First-principles data

| Crystal | Functional | Conduction band lineup (top layer measured from the bottom layer) [eV] |
|---|---|---|
| ZrSe2 on Mo0.75W0.25Se2 | r²SCAN+rVV10 with HSE06 band edges | -1.131 |
| WTeS/WS₂ van der Waals heterostructure | r²SCAN+rVV10 with HSE06 band edges | -0.569 |
| PtSeS on PtS2 | r²SCAN+rVV10 with HSE06 band edges | -0.326 |